Simulation summary

At the DD-PBE0 on HSE06 geometries level, the complex formed by substitutional Cd on the Ga site and substitutional O on the P site in zinc-blende gallium phosphide (No. 216) (charge -1, spin 1/2, about C3v symmetry, nucleus: Ga with 1 O at 2.05 Å and 3 P at 2.38 to 2.40 Å, with the most spin, mean of 3 alike) (remark: this charge is never the stable one; probably depends on the cell's size) shows a net spin on the atom (in its Voronoi cell) of 0.101 electrons.
According to PBEsol, (Ca, Hf)-codoped w-AlN with Ca on 8.33% and Hf on 8.33% of cation sites (film orientation (0001), 0% biaxial strain, single quasi-random Al₄₀Ca₄Hf₄N₄₈ supercell, lowest unconstrained path located for switching 48 formula units) (remark: not checked against measurements) has a switching barrier of 71.1 meV per formula unit.
According to r2SCAN, interstitial La in amorphous HfSiO₄ (q = +3 e, averaged over the simulation cells) (remark: a learned potential made the glass) has a Bader charge of La (at the start of migration) of 2.29 e, a net spin moment (at the start of migration) of 0.0 μB, a distance from La to its nearest atom (at the start of migration) of 2.37 Å and a strain energy of the glass (at the start of migration) of 3.27 eV.
According to binary-encounter-Bethe (BEB) theory on G0W0 levels//ωB97X-D3(BJ), gaseous SiMe2(SiH3) (name: dimethyl(silyl)silicon) (remark: not checked against measurements) has a total electron-impact ionization cross section at 50 eV of 15.0 Å², a total electron-impact ionization cross section at 70 eV of 15.1 Å², a total electron-impact ionization cross section at 100 eV of 14.1 Å², a total electron-impact ionization cross section at 200 eV of 10.6 Å², a total electron-impact ionization cross section at 500 eV of 5.90 Å² and a total electron-impact ionization cross section at 1000 eV of 3.51 Å².
At the ωB97M-V/C-PCM//B3LYP-D4 level, the attack of aqueous F⁻ on the oxide of SiGe (modeled by the Ge(OH)F₂-OSiH₃ cluster) with rupture of the Ge–O bond (associative pathway, 3 additional explicit waters, etchant concentration 1 mol/L) (remark: this method missed its lab check) shows a Gibbs energy of the reactant complex relative to the separated reactants (25 °C) of 12.9 kJ/mol, a Gibbs energy of the first transition state relative to the separated reactants (Ge-O forms, 25 °C) of 8.3 kJ/mol, a Gibbs energy of the first intermediate relative to the separated reactants (adduct, 25 °C) of -23.7 kJ/mol, a Gibbs energy of the second intermediate relative to the separated reactants (adduct, 25 °C) of -45.1 kJ/mol, a Gibbs energy of the third transition state relative to the separated reactants (Ge-F forms and H transfer, 25 °C) of 5.1 kJ/mol and a Gibbs energy of the third intermediate relative to the separated reactants (adduct, 25 °C) of -3.1 kJ/mol.
According to HSE06, the complex formed by substitutional Cl on the C site and substitutional vanadium on the Si site in 4H-silicon carbide (4H polytype, charge +2, spin 1, on the quasi-cubic site of C and the quasi-cubic site of Si, about C3v symmetry, nucleus: Cl with 3 Si at 2.29 Å and 1 V at 2.35 Å, part of the defect, 2.35 Å from the atom with the most spin) (remark: the isotropic part lacks core polarization; in a test radical the isotropic part was over 25% off the all-electron value) has an isotropic ³⁵Cl hyperfine coupling a of -7.49 MHz and an axial ³⁵Cl hyperfine coupling b (A∥ = a + 2b) of -0.62 MHz.
According to LAK on r²SCAN geometries, an O atom (bonded to 4 In; 2.72 Å from the defect) at interstitial H (charge +1; as a hydroxyl; nearest metals In at 2.5 Å, In at 2.6 Å, In at 2.7 Å, In at 2.8 Å and In at 3.0 Å) in amorphous In2O3 (remark: such values missed their lab check; a learned potential made the glass; the sign means little, as η is near 1) has a quadrupole coupling C_Q of ¹⁷O of -0.82 MHz.
At the DD-r²SCAN level, Ga on Zn's site next to a vacancy of In in InGaZnO4 (P2/m) (with its cations ordered, on the In site with 6 O neighbours at a mean 2.19 Å, net spin 1 μB at charge +1 and 2 μB at charge 0, in a metastable form at charge +1) (remark: may be a broken-symmetry spin state; one charge is never the lowest (negative U); the same atoms are lower as another defect) shows a transition level above valence band (+1/0) of 1.21 eV and a transition level below conduction band (+1/0) of 2.87 eV.
According to HSE06 ΔSCF on r²SCAN+rVV10 geometries, a surface Zr atom (bonded to 6 O, and to O of the adsorbate; 1.2 Å below the adsorbate-free surface's top heavy atom) beside intact adsorbed benzaldehyde on hydroxylated (1̄11) surface of monoclinic ZrO₂ with 4.5 bridging OH groups per nm² (coverage = 0.75/nm2) (remark: its lab check passed, but had no case like this; a bond of the surface opens; less sure for a transition metal in a compound) has a core-level Zr 3d5/2 binding-energy shift (relative to the substrate's own line) of 0.20 eV.
According to r²SCAN+rVV10, tetragonal (P42/nmc) Hf0.5Zr0.5O2 with Al on 6.25% of the cation sites and H on 3.12% of the anion sites (stress-free, one quasi-random Hf15Zr15Al2O62H2 cell) (remark: the tetragonal cell is distorted, and is tetragonal only on average) has an effective coordination number of Al of 4.0, a mean bond length of Al of 1.810 Å, an effective coordination number of Hf of 6.3, a mean bond length of Hf of 2.112 Å, an effective coordination number of Zr of 6.7 and a mean bond length of Zr of 2.145 Å.
At the r2SCAN level, a freestanding 2.2-nm-thick (110)-oriented thin film of Os₂Al₃ (No. 139) (10-layer slab) shows a density of states at the Fermi level of 0.489 states/(eV atom).
According to rev-vdW-DF2, the band of the twist of CH2 bonded to C and N (mixed with the wag of CH2 bonded to C and N; the higher in wavenumber of 2 such; one mode per cell) at the reacting site before the step (O)2Hf(NEtMe)2* + H2O → (O)2Hf(NEtMe)(OH)* + HNEtMe (earlier: Hf(NEtMe)4 binds at O-H and loses NEtMe as HNEtMe, then the grafted group loses NEtMe as HNEtMe to another O-H) on amorphous SiO2 with 4.1 OH per nm² (1.5 nm² cell) (remark: not checked against measurements; one small patch, and a learned potential made the glass) has an infrared intensity (per cell, field normal to the surface) of 2.9 km/mol.